Relaxed structures from a DFT study of Ta on Si's site at the 90° Shockley partial in Si (Fd-3m)

They can include metastable forms and reference structures, such as a clean host or a free molecule. Learned potentials proposed many of the starting structures, and made any amorphous part.

The defect in the dipole's cell (Si575Ta, net moment 1 μB), relaxed in r2SCAN:
576
Lattice="18.8602 -18.9094 0.0129 21.0645 18.9094 -0.0214 0 0 15.3992" pbc="T T T"
Si 19.642 -16.148 0.016
Si 21.829 -15.345 0.019
Si 15.068 -13.001 0.011
Si 21.738 -12.988 0.015
Si 17.289 -12.205 0.015
Si 23.923 -12.157 0.016
Si 10.546 -9.876 0.011
Si 17.257 -9.841 0.013
Si 23.898 -9.816 0.015
Si 19.482 -9.057 0.015
Si 19.508 -6.697 0.017
Si 26.123 -6.694 0.018
Si 8.26 -5.885 0.007
Si 15.065 -5.898 0.006
Si 21.734 -5.909 0.018
Si 21.796 -3.552 0.037
Si 34.863 -3.637 0.016
Si 15.159 -3.53 0.006
Si 3.686 -2.755 0.017
Si 17.432 -2.757 0.008
Si 24.014 -2.762 0.045
Si 17.733 -0.408 0.013
Si 1.085 0.398 0.027
Si 20.257 2.746 0.003
Si 34.014 2.7 0.007
Si 7.341 2.799 0.002
Si 13.741 2.901 0.018
Si 29.331 3.392 0.018
Si 22.508 3.54 -0.002
Si 36.223 3.544 -0.001
Si 15.952 3.607 0.007
Si 29.36 5.801 0.005
Si 16.015 5.941 0.011
Si 22.617 5.898 -0.002
Si 31.604 6.628 -0.009
Si 18.226 6.71 0.001
Si 24.863 6.671 -0.005
Si 24.895 9.04 -0.004
Si 11.639 9.089 -0.009
Si 18.251 9.056 0.005
Si 13.855 9.821 0.034
Si 20.459 9.849 -0.005
Si 27.13 9.823 0.007
Si 20.429 12.204 -0.005
Si 27.106 12.2 -0.004
Si 16.034 12.938 -0.004
Si 22.636 12.997 -0.01
Si 22.544 15.355 -0.011
Si 18.146 16.138 0.002
Si 28.345 -5.951 0.056
Si 3.352 -0.395 0.078
Si 7.63 0.434 0.07
Si 13.841 12.151 0.071
Si 28.41 -3.618 0.23
Si 30.606 -2.85 0.178
Si 13.344 0.619 0.264
Si 31.134 -0.61 0.656
Si 11.131 0.623 1.256
Si 33.342 -0.607 1.655
Si 11.715 -3.424 1.805
Si 10.576 2.876 1.761
Si 16.324 -16.147 1.937
Si 18.525 -15.345 1.942
Si 18.422 -12.988 1.938
Si 25.024 -12.955 1.927
Si 13.894 -12.26 1.934
Si 20.629 -12.197 1.938
Si 13.889 -9.867 1.928
Si 20.595 -9.842 1.937
Si 27.187 -9.815 1.917
Si 16.128 -9.065 1.94
Si 29.408 -9.101 1.944
Si 9.43 -9.049 1.937
Si 22.803 -9.042 1.941
Si 16.159 -6.689 1.944
Si 22.827 -6.693 1.942
Si 9.434 -6.642 1.927
Si 18.404 -5.91 1.943
Si 25.043 -5.913 1.943
Si 11.684 -5.825 1.868
Si 25.126 -3.564 1.947
Si 4.841 -3.534 1.944
Si 33.761 -2.894 1.934
Si 14.049 -2.698 1.909
Si 21.035 -0.403 1.911
Si 27.607 -0.444 1.872
Si 23.311 0.383 1.856
Si 37.709 0.403 1.908
Si 23.619 2.731 1.908
Si 4.076 2.763 1.934
Si 16.964 2.755 1.936
Si 32.731 3.378 1.923
Si 19.19 3.546 1.929
Si 25.921 3.453 1.879
Si 6.227 3.612 1.907
Si 12.709 3.74 1.922
Si 25.992 5.841 1.897
Si 32.718 5.794 1.915
Si 19.297 5.901 1.926
Si 12.731 6.05 1.932
Si 28.251 6.611 1.944
Si 14.95 6.737 1.938
Si 21.521 6.697 1.92
Si 8.342 6.773 1.868
Si 28.267 9.016 1.928
Si 21.558 9.056 1.921
Si 17.158 9.845 1.932
Si 23.782 9.848 1.915
Si 17.128 12.187 1.933
Si 23.76 12.212 1.917
Si 19.32 12.987 1.923
Si 25.984 13.008 1.921
Si 19.239 15.338 1.924
Si 21.418 16.145 1.919
Si 21.084 18.502 1.922
Si 29.405 -6.785 1.964
Si 31.598 -6.016 2.029
Si 18.491 -3.545 1.952
Si 20.733 -2.751 1.954
Si 7.062 -2.703 1.954
Si 14.523 -0.369 2.01
Si 4.481 0.417 1.999
Si 16.741 0.402 1.959
Si 30.38 2.637 2.017
Si 14.959 9.063 1.953
Si 31.588 -3.692 2.103
Si 27.341 -2.787 2.084
Si 6.795 -0.336 2.106
Si 29.802 0.333 2.314
Si 11.231 -0.336 3.463
Si 34.256 0.335 3.672
Si 9.467 3.69 3.699
Si 12.773 -9.034 3.845
Si 12.788 -6.634 3.824
Si 10.657 -2.645 3.753
Si 24.284 -0.406 3.819
Si 36.57 -0.418 3.779
Si 1.105 0.406 3.842
Si 26.5 0.374 3.752
Si 20.268 2.749 3.85
Si 33.987 2.701 3.822
Si 13.68 2.793 3.831
Si 22.52 3.54 3.832
Si 36.21 3.531 3.831
Si 22.628 5.903 3.837
Si 9.449 6.014 3.771
Si 31.606 6.629 3.848
Si 24.876 6.681 3.816
Si 24.912 9.057 3.828
Si 20.451 9.836 3.848
Si 27.152 9.854 3.844
Si 20.423 12.191 3.846
Si 27.149 12.248 3.84
Si 22.629 12.985 3.842
Si 22.539 15.342 3.839
Si 18.12 16.146 3.837
Si 19.648 -16.145 3.867
Si 21.833 -15.34 3.87
Si 15.063 -13.013 3.855
Si 21.734 -12.99 3.864
Si 17.287 -12.214 3.861
Si 23.926 -12.191 3.862
Si 10.546 -9.875 3.858
Si 17.26 -9.85 3.86
Si 23.889 -9.848 3.863
Si 19.485 -9.061 3.862
Si 26.089 -9.068 3.851
Si 19.515 -6.701 3.862
Si 26.09 -6.741 3.867
Si 28.307 -6.047 3.883
Si 15.048 -5.87 3.866
Si 21.739 -5.905 3.865
Si 8.323 -5.805 3.86
Si 28.335 -3.744 3.942
Si 21.834 -3.55 3.862
Si 34.829 -3.612 3.883
Si 15.112 -3.492 3.873
Si 8.311 -3.388 3.853
Si 3.67 -2.764 3.862
Si 24.061 -2.759 3.862
Si 17.399 -2.741 3.874
Si 3.338 -0.405 3.868
Si 17.713 -0.392 3.921
Si 13.426 0.433 3.902
Si 19.985 0.399 3.868
Si 26.98 2.699 3.859
Si 7.294 2.897 3.859
Si 15.901 3.552 3.857
Si 29.354 5.815 3.905
Si 15.994 5.902 3.86
Si 18.209 6.686 3.851
Si 11.643 6.776 3.861
Si 18.243 9.035 3.85
Si 11.641 9.094 3.876
Si 13.86 9.814 3.883
Si 13.847 12.137 3.917
Si 16.026 12.955 3.864
Si 30.469 -2.874 4.033
Si 29.32 3.416 3.965
Si 7.704 0.607 4.124
Si 29.904 -0.622 4.521
Si 9.907 0.613 5.127
Si 27.685 -0.607 5.497
Si 10.444 2.859 5.632
Si 11.705 -3.433 5.74
Si 33.418 -0.433 5.705
Si 37.701 0.396 5.699
Si 25.861 3.557 5.747
Si 8.356 6.756 5.722
Si 21.107 18.51 5.739
Si 16.301 -16.155 5.782
Si 18.509 -15.355 5.79
Si 18.413 -12.997 5.789
Si 25.023 -12.939 5.801
Si 13.939 -12.209 5.78
Si 20.622 -12.205 5.791
Si 13.913 -9.833 5.769
Si 20.587 -9.85 5.79
Si 27.194 -9.821 5.773
Si 22.795 -9.056 5.787
Si 29.401 -9.06 5.812
Si 9.429 -9.049 5.785
Si 16.148 -9.048 5.782
Si 16.176 -6.681 5.78
Si 22.815 -6.709 5.79
Si 29.397 -6.74 5.831
Si 9.433 -6.647 5.783
Si 31.604 -6.004 5.848
Si 18.42 -5.905 5.785
Si 25.025 -5.938 5.79
Si 11.679 -5.831 5.763
Si 4.826 -3.552 5.779
Si 25.084 -3.602 5.791
Si 18.516 -3.546 5.78
Si 27.294 -2.884 5.808
Si 33.717 -2.795 5.784
Si 7.032 -2.707 5.771
Si 14.009 -2.691 5.822
Si 20.762 -2.747 5.781
Si 21.052 -0.398 5.784
Si 4.319 0.41 5.821
Si 16.584 0.409 5.847
Si 23.288 0.412 5.76
Si 4.08 2.775 5.783
Si 16.952 2.75 5.785
Si 23.594 2.761 5.769
Si 19.188 3.539 5.774
Si 32.858 3.504 5.779
Si 6.236 3.635 5.803
Si 12.656 3.594 5.761
Si 12.7 5.941 5.776
Si 19.296 5.897 5.775
Si 25.965 5.913 5.756
Si 32.783 5.877 5.769
Si 14.918 6.691 5.785
Si 21.525 6.686 5.767
Si 28.227 6.664 5.797
Si 14.943 9.027 5.799
Si 21.56 9.046 5.769
Si 28.259 9.048 5.779
Si 17.15 9.813 5.776
Si 23.786 9.829 5.762
Si 17.131 12.154 5.771
Si 23.757 12.195 5.762
Si 19.316 12.985 5.768
Si 25.977 12.991 5.765
Si 19.24 15.343 5.755
Si 21.423 16.148 5.759
Si 31.592 -3.681 5.899
Si 6.528 -0.371 5.883
Si 14.26 -0.329 5.948
Si 30.634 2.674 5.875
Si 31.232 0.365 6.162
Si 9.813 -0.368 7.311
Si 26.748 0.403 7.464
Si 10.407 -2.678 7.598
Si 24.443 -0.396 7.622
Si 34.52 0.369 7.595
Si 27.013 2.74 7.624
Si 9.464 3.687 7.592
Si 19.643 -16.148 7.717
Si 21.83 -15.344 7.719
Si 15.072 -12.997 7.711
Si 21.74 -12.986 7.716
Si 17.293 -12.201 7.716
Si 23.924 -12.153 7.717
Si 10.549 -9.866 7.712
Si 17.262 -9.836 7.713
Si 23.901 -9.811 7.716
Si 12.784 -9.053 7.695
Si 19.488 -9.049 7.715
Si 26.108 -9.025 7.698
Si 12.812 -6.667 7.674
Si 19.518 -6.689 7.716
Si 26.13 -6.685 7.715
Si 8.261 -5.884 7.707
Si 15.066 -5.895 7.707
Si 21.745 -5.896 7.715
Si 34.857 -3.638 7.66
Si 8.186 -3.509 7.699
Si 15.161 -3.528 7.706
Si 21.833 -3.537 7.706
Si 3.687 -2.756 7.718
Si 17.434 -2.755 7.708
Si 24.059 -2.738 7.696
Si 17.734 -0.406 7.713
Si 36.731 -0.412 7.656
Si 1.085 0.398 7.727
Si 19.973 0.399 7.693
Si 20.258 2.748 7.703
Si 34.017 2.703 7.707
Si 7.34 2.798 7.704
Si 13.742 2.901 7.721
Si 29.332 3.434 7.729
Si 22.508 3.545 7.699
Si 36.226 3.547 7.7
Si 15.953 3.607 7.708
Si 29.362 5.829 7.71
Si 16.017 5.942 7.712
Si 22.617 5.903 7.698
Si 9.441 6.011 7.651
Si 31.609 6.642 7.692
Si 18.228 6.71 7.702
Si 24.861 6.681 7.694
Si 11.641 6.763 7.698
Si 24.894 9.046 7.696
Si 11.636 9.09 7.72
Si 18.253 9.055 7.704
Si 13.856 9.813 7.723
Si 20.461 9.847 7.695
Si 27.13 9.826 7.707
Si 13.842 12.14 7.748
Si 20.429 12.203 7.693
Si 27.106 12.202 7.697
Si 16.033 12.936 7.686
Si 22.638 12.992 7.69
Si 22.545 15.352 7.69
Si 18.141 16.136 7.676
Si 28.342 -5.916 7.751
Si 28.379 -3.574 7.752
Si 30.596 -2.856 7.848
Si 3.351 -0.396 7.78
Si 7.63 0.434 7.772
Si 13.346 0.619 7.966
Si 31.138 -0.619 8.344
Si 11.132 0.623 8.957
Si 33.342 -0.615 9.351
Si 11.717 -3.423 9.506
Si 27.561 -0.368 9.482
Si 10.577 2.875 9.463
Si 16.326 -16.148 9.638
Si 18.526 -15.343 9.642
Si 18.424 -12.986 9.638
Si 25.028 -12.946 9.628
Si 13.894 -12.259 9.634
Si 20.632 -12.193 9.639
Si 13.89 -9.866 9.627
Si 20.6 -9.836 9.637
Si 27.191 -9.795 9.623
Si 16.13 -9.063 9.639
Si 9.431 -9.045 9.639
Si 22.808 -9.031 9.641
Si 16.163 -6.686 9.642
Si 22.84 -6.681 9.639
Si 9.435 -6.639 9.628
Si 18.41 -5.907 9.641
Si 25.055 -5.892 9.641
Si 11.685 -5.824 9.569
Si 4.838 -3.534 9.647
Si 18.51 -3.543 9.644
Si 25.116 -3.543 9.616
Si 33.814 -2.896 9.596
Si 20.76 -2.751 9.635
Si 14.052 -2.699 9.61
Si 27.296 -2.693 9.595
Si 21.042 -0.4 9.611
Si 23.316 0.392 9.555
Si 37.71 0.401 9.611
Si 23.62 2.741 9.61
Si 4.079 2.767 9.634
Si 16.965 2.756 9.637
Si 32.728 3.376 9.621
Si 19.192 3.546 9.631
Si 25.912 3.494 9.596
Si 6.229 3.619 9.607
Si 12.71 3.74 9.626
Si 32.718 5.793 9.613
Si 19.298 5.901 9.628
Si 25.986 5.868 9.608
Si 12.732 6.049 9.64
Si 28.249 6.625 9.649
Si 14.95 6.741 9.638
Si 21.523 6.696 9.624
Si 8.344 6.789 9.571
Si 28.267 9.025 9.631
Si 21.558 9.056 9.624
Si 17.157 9.846 9.629
Si 23.784 9.843 9.621
Si 17.126 12.188 9.626
Si 23.76 12.209 9.62
Si 19.318 12.987 9.62
Si 25.983 13.007 9.623
Si 19.225 15.337 9.612
Si 21.408 16.144 9.614
Si 21.084 18.503 9.624
Si 29.397 -9.036 9.656
Si 29.373 -6.701 9.701
Si 31.605 -6.058 9.711
Si 31.674 -3.75 9.69
Si 7.06 -2.703 9.656
Si 14.525 -0.37 9.711
Si 4.482 0.419 9.699
Si 16.743 0.402 9.661
Si 30.378 2.629 9.714
Si 14.957 9.068 9.65
Si 6.794 -0.335 9.807
Si 29.775 0.323 9.97
Si 11.231 -0.337 11.163
Si 34.247 0.321 11.374
Si 26.512 0.377 11.422
Si 9.468 3.694 11.398
Si 12.773 -9.035 11.544
Si 12.79 -6.634 11.524
Si 24.066 -2.75 11.544
Si 10.658 -2.646 11.454
Si 24.293 -0.401 11.517
Si 36.566 -0.422 11.48
Si 1.107 0.409 11.543
Si 33.984 2.689 11.519
Si 13.682 2.789 11.53
Si 22.523 3.537 11.539
Si 36.207 3.525 11.53
Si 22.629 5.901 11.543
Si 9.45 6.02 11.47
Si 31.605 6.626 11.547
Si 24.877 6.676 11.536
Si 24.912 9.054 11.54
Si 20.449 9.837 11.549
Si 27.151 9.855 11.549
Si 20.42 12.193 11.546
Si 27.148 12.248 11.543
Si 22.626 12.985 11.542
Si 22.528 15.342 11.538
Si 18.12 16.142 11.536
Si 19.653 -16.14 11.567
Si 21.839 -15.331 11.57
Si 15.061 -13.017 11.554
Si 21.743 -12.977 11.564
Si 17.285 -12.216 11.56
Si 23.936 -12.168 11.561
Si 10.546 -9.877 11.558
Si 17.259 -9.851 11.559
Si 23.911 -9.817 11.561
Si 19.484 -9.061 11.56
Si 26.111 -9.005 11.551
Si 19.518 -6.701 11.56
Si 26.155 -6.66 11.562
Si 15.05 -5.871 11.565
Si 21.742 -5.904 11.561
Si 8.323 -5.805 11.561
Si 28.325 -5.745 11.587
Si 34.831 -3.619 11.578
Si 15.121 -3.493 11.571
Si 21.84 -3.548 11.559
Si 8.311 -3.388 11.553
Si 3.662 -2.764 11.562
Si 17.413 -2.743 11.569
Si 3.338 -0.403 11.568
Si 17.718 -0.394 11.621
Si 13.427 0.431 11.602
Si 19.99 0.396 11.569
Si 20.271 2.747 11.552
Si 26.983 2.698 11.559
Si 7.296 2.901 11.558
Si 15.901 3.555 11.558
Si 29.355 5.812 11.603
Si 15.993 5.907 11.561
Si 18.209 6.688 11.552
Si 11.639 6.794 11.559
Si 18.241 9.038 11.551
Si 11.632 9.117 11.572
Si 13.859 9.816 11.584
Si 13.852 12.137 11.617
Si 16.03 12.951 11.563
Si 30.808 -2.96 11.708
Si 29.32 3.411 11.659
Ta 28.397 -3.151 11.777
Si 7.704 0.61 11.823
Si 29.893 -0.756 12.121
Si 9.907 0.614 12.825
Si 27.674 -0.766 13.093
Si 10.444 2.859 13.329
Si 11.707 -3.434 13.438
Si 33.398 -0.45 13.407
Si 37.698 0.393 13.399
Si 8.359 6.77 13.417
Si 21.106 18.511 13.438
Si 16.299 -16.158 13.48
Si 18.507 -15.358 13.489
Si 18.411 -13 13.488
Si 25.027 -12.93 13.498
Si 13.932 -12.22 13.479
Si 20.619 -12.21 13.489
Si 20.581 -9.857 13.488
Si 13.909 -9.841 13.467
Si 27.201 -9.802 13.464
Si 9.428 -9.054 13.484
Si 16.144 -9.054 13.481
Si 22.788 -9.066 13.485
Si 29.396 -9.008 13.498
Si 9.433 -6.65 13.482
Si 16.174 -6.685 13.479
Si 22.8 -6.726 13.49
Si 29.38 -6.671 13.486
Si 25.011 -5.972 13.485
Si 18.419 -5.909 13.484
Si 11.679 -5.833 13.462
Si 4.823 -3.551 13.477
Si 24.948 -3.648 13.516
Si 18.521 -3.549 13.482
Si 20.769 -2.753 13.486
Si 33.783 -2.795 13.52
Si 7.03 -2.706 13.469
Si 14.012 -2.693 13.519
Si 21.057 -0.405 13.488
Si 4.321 0.413 13.519
Si 16.584 0.408 13.545
Si 23.296 0.398 13.465
Si 16.952 2.75 13.484
Si 23.598 2.746 13.473
Si 4.083 2.779 13.482
Si 19.188 3.538 13.474
Si 25.875 3.51 13.467
Si 32.847 3.479 13.475
Si 6.238 3.642 13.501
Si 12.656 3.594 13.456
Si 12.7 5.941 13.466
Si 19.295 5.897 13.475
Si 25.974 5.88 13.472
Si 32.774 5.859 13.467
Si 14.916 6.697 13.487
Si 21.524 6.686 13.468
Si 28.229 6.652 13.499
Si 14.94 9.035 13.504
Si 21.558 9.047 13.47
Si 28.258 9.04 13.48
Si 17.148 9.816 13.477
Si 23.784 9.831 13.466
Si 17.129 12.157 13.475
Si 23.755 12.197 13.464
Si 19.314 12.986 13.47
Si 25.975 12.992 13.466
Si 19.228 15.343 13.465
Si 21.413 16.149 13.462
Si 31.612 -6.021 13.56
Si 6.528 -0.37 13.582
Si 14.261 -0.331 13.648
Si 30.624 2.626 13.553
Si 31.685 -3.708 13.691
Si 27.13 -3.018 13.824
Si 31.172 0.289 13.825
Si 9.813 -0.368 15.009
Si 26.782 0.218 15.179
Si 10.407 -2.678 15.295
Si 24.434 -0.436 15.33
Si 34.508 0.366 15.288
Si 27.032 2.616 15.324
Si 9.464 3.687 15.288
Si 9.441 6.011 15.343
Si 12.78 -9.059 15.394
Si 26.107 -9.033 15.394
Si 12.81 -6.671 15.373
Si 8.186 -3.51 15.396
Si 36.724 -0.412 15.356
Si 19.971 0.397 15.392
Si 11.643 6.762 15.383
